DFT results

amorphous multicomponent oxide with In, Ga and Zn cations in a mole ratio of 1:3:6, Zn atom (bonded to 4 O; 3.61 Å from the defect) at interstitial H (charge +1; as a hydroxyl; nearest metals Zn at 2.5 Å, Zn at 2.5 Å, In at 2.7 Å, Ga at 2.9 Å and Zn at 3.0 Å)
functional: r²SCAN
remark: such values missed their lab check; a learned potential made the glass; the structure isn't a minimum in HSE06
C_Q (e²qQ/h) of ⁶⁷Zn: 18.0 MHz
EFG asymmetry parameter η: 0.72

amorphous SiO2, reaction Si-O + H2 → Si-H + H-O of one molecule with one Si-O bond, lowest found in a search over such bonds
functional: rev-vdW-DF2 on r2SCAN+rVV10 geometries
remark: barely checked against measurements; a learned potential made the glass; probably about 0.2 eV too low, to judge by coupled cluster on molecules
transition state energy ETS (referenced to the free gas and pristine glass): 1.98 eV

an isolated pair of neutral Al and Ta atoms, lowest electronic state found, relative to the separate atoms
functional: scalar-relativistic PBE0
remark: not checked against measurements
potential energy of interaction with the atoms 0.6 Å apart: 742.3 eV
potential energy of interaction with the atoms 0.7 Å apart: 433.8 eV
potential energy of interaction with the atoms 0.8 Å apart: 271.0 eV

a-InGaZnO₄, O atom (bonded to 1 In, 1 Ga and 1 Zn; 2.80 Å from the defect) at an O vacancy holding two H (charge 0; as two H on metals; the missing O was bonded to 3 In and 1 Ga; nearest metals Ga at 1.7 Å, In at 2.1 Å, In at 2.3 Å, In at 2.6 Å and Zn at 3.4 Å)
functional: r²SCAN
remark: such values missed their lab check; a learned potential made the glass
oxygen-17 quadrupolar coupling C_Q: 5.66 MHz
EFG asymmetry parameter η: 0.36

clean Ge(001)-2×1, reaction Si2H6(g) → Si2H5* + H* (dissociative adsorption; Si2H5 goes to the Ge atom and H to the Si atom) at the two atoms of one dimer (bare Ge and bare Si), 2.56 nm² cell
functional: transition-state theory on HSE06-D3(BJ)//r2SCAN+rVV10
remark: r2SCAN+rVV10 missed its lab check on barriers
common logarithm of the barrier-crossing frequency per free site, in s⁻¹, from the gas at 1 Torr and 300 °C: 4.3
common logarithm of the barrier-crossing frequency per free site, in s⁻¹, from the gas at 1 Torr and 400 °C: 3.9
common logarithm of the barrier-crossing frequency per free site, in s⁻¹, from the gas at 1 Torr and 500 °C: 3.6
log10 of the rate constant in s⁻¹ from the adsorbed state at 300 °C: 8.8
log10 of the rate constant in s⁻¹ from the adsorbed state at 400 °C: 9.3
log10 of the rate constant in s⁻¹ from the adsorbed state at 500 °C: 9.6

interstitial-type H defect near the boundary of non-crystalline HfO₂ on non-crystalline In₃GaZn₂O₈, 1.7 Å into the amorphous HfO2 from interface 1, bonded to 1 O at charge +1, bonded to 1 In + 1 Zn at charge -1, Fermi level at the VBM of amorphous In3GaZn2O8, against H2 molecules
functional: r²SCAN
remark: one site in one model; its depth differs with its charge; not checked against measurements
formation energy for a defect charge of -1: 2.02 eV

amorphous In-Ga-Zn oxide (In:Ga:Zn = 2:1:1), In atom (bonded to 6 O at 2.05 to 2.45 Å), defect-free, quenched sample 6
functional: LAK on r2SCAN geometries
remark: such values missed their lab check, which had only other elements; a learned potential made the glass
¹¹⁵In C_Q: -254 MHz

α-Al₂O₃, lead dopant on an aluminum site (Pb_Al), charge -1, atom: Al with 6 O at 1.90 to 1.92 Å, 3.0 Å from the defect
functional: r2SCAN ΔSCF
remark: such values missed their lab check, which had only other elements
Al 2p XPS chemical shift relative to the defect-free host: -0.63 eV
Al 2p initial-state CLS vs. defect-free bulk: -0.60 eV
final-state term of the Al 2p CLS (referenced to the defect-free bulk): -0.03 eV

nitrogen substituting for oxygen in amorphous indium gallium zinc oxide (In:Ga:Zn = 3:2:1), at an O site originally bonded to Ga at 1.88 Å, Zn at 2.15 Å, In at 2.17 Å, Ga at 2.25 Å
functional: HISS
remark: a learned potential made the glass; not checked against measurements, and a related check on crystals missed; one site in one model
(-/+) thermodynamic transition level below the conduction band edge: 1.63 eV
(-/+) thermodynamic transition level above the valence band edge: 1.77 eV

reaction Ru(C6H6)(chd)* → Ru(cyclo[CCHCHCHCHCH])(chd)* + H* on Ru/Si-terminated CsCl-type RuSi(110), chd: 1,3-cyclohexadiene
functional: optB88-vdW//rev-vdW-DF2
remark: this method puts whole depositions too far uphill
reaction energy for separately adsorbed reactants and products: -1.26 eV

single gas-phase pair of neutral Li and Tl atoms, lowest electronic state found, relative to the separate atoms
functional: scalar-relativistic ωB97M-V
remark: not checked against measurements; lacks spin-orbit coupling, which matters here
potential energy of interaction with the atoms 1.3 Å apart: 12.43 eV
potential energy of interaction with the atoms 1.4 Å apart: 8.547 eV
potential energy of interaction with the atoms 1.5 Å apart: 5.869 eV
potential energy of interaction with the atoms 1.6 Å apart: 4.002 eV
potential energy of interaction with the atoms 1.8 Å apart: 1.789 eV
potential energy of interaction with the atoms 2 Å apart: 0.657 eV

amorphous multicomponent oxide with In, Ga and Zn cations in a mole ratio of 10:1:1, O atom (bonded to 3 In; 3.38 Å from the defect) at an O vacancy (charge +2; the missing O was bonded to 4 In; nearest metals In at 2.1 Å, In at 2.4 Å, In at 2.6 Å, In at 2.6 Å and Zn at 3.4 Å)
functional: HSE06 on r2SCAN geometries
remark: such values missed their lab check; a learned potential made the glass
oxygen-17 quadrupolar coupling C_Q: 5.20 MHz